Computed values

Task: estimate the DFT-r2SCAN result for the Nb atom at the [1-100]-axis symmetric tilt grain boundary on the (11-22) plane of hcp Ru (replacing the least crowded ruthenium atom, one solute atom for every 0.95 nm²) (remark: this method missed its lab check).
Answer: segregation energy from substitutional solution in bulk ruthenium (negative when the solute is bound) -0.35 eV